Q: What does PBEsol on HSE06 geometries give for an N vacancy (charge -1; 4.0 Å into the amorphous Si3N4 from the interface at the N face (000-1) of GaN; nearest its centre are Si at 1.3 Å, Si at 2.1 Å and N at 2.3 Å) in a stack of Si3N4 on polar-face GaN (remark: atoms' shifts narrowly missed their lab check; one small model of the interface; a bond of the stack has broken)?
A: The initial-state N 1s XPS shift produced by the defect at a single atomic site 3.1 Å from its center is -0.49 eV, the initial-state Si 2p XPS shift produced by the defect at a single atomic site 3.2 Å from its center is -0.46 eV, the initial-state Si 2p XPS shift produced by the defect at a single atomic site 3.3 Å from its center is -0.48 eV and the initial-state Si 2p XPS shift produced by the defect at a single atomic site 3.4 Å from its center is -0.28 eV.

Q: What does PBEsol on HSE06 geometries give for an N dangling bond (backed by three Al) (charge 0; spin moment 1 μB; 1.3 Å into the Al0.25Ga0.75N from the interface at the N face (000-1) of Al0.25Ga0.75N; nearest its centre are N at 0.0 Å, Al at 1.9 Å and Al at 1.9 Å) in a stack of Al2O3/Al0.25Ga0.75N(0001) (remark: atoms' shifts narrowly missed their lab check; one small model of the interface; the glass has partly ordered)?
A: The mean defect-induced chemical shift of the nitrogen 1s binding energy (initial state, 5 atoms at 3.2 Å from the defect centre) is -0.02 eV, the initial-state O 1s XPS shift produced by the defect at a single atomic site 3.3 Å from its center is -0.11 eV, the initial-state O 1s XPS shift produced by the defect at a single atomic site 3.4 Å from its center is -0.11 eV and the initial-state Ga 2p XPS shift produced by the defect at a single atomic site 3.6 Å from its center is -0.01 eV.